Simulation summary

r2SCAN+rVV10 run on In₃Se₂S₂ (C2/m) finished: particle elongation (Gibbs–Wulff construction) = 1.23, flatness of the crystal's equilibrium form = 1.257, fraction of the Wulff shape covered by the predominant {hkl} family = 16 %, weighted surface energy γ̄ (Wulff shape) = 0.41 J/m^2, formation energy of a 5 nm nanoparticle = -0.607 eV atom⁻¹, sphericity of the Wulff shape = 0.93
r²SCAN run on HoAgTe₂(001) surface (P4̄2₁m) (remark: 4f levels left out) finished: ionization potential (IP) = 5.31 eV